First-principles data

With r2SCAN+D3(BJ)+SOC, we obtain for the (101) surface of Ca3La4 (I4/mmm) (11.1 Å film) a density of states within about 0.2 eV of the Fermi energy of 1.342 states/eV per atom.

Calculations on a sheet of Se₃Sn₂ (P3̄m1) (1-layer-thick film) with HSE06+D3(BJ) (remark: doubtful: it includes the strain energy of another functional's geometry) yield a heat of formation of -0.33 eV per atom.

With r2SCAN+SOC, we obtain for CuSbYb (P6₃/mmc) (remark: doubtful) a density of states within about 0.4 eV of the Fermi energy of 3.512 states/eV per atom.

Calculations on the (010) facet of BiCoCuIn (Pmc2₁) (film thickness 5.5 Å) with PBEsol yield a density of states within about 0.2 eV of the Fermi energy of 0.662 states/eV per atom and a largest atomic spin magnetic moment of 0.699 μ_B.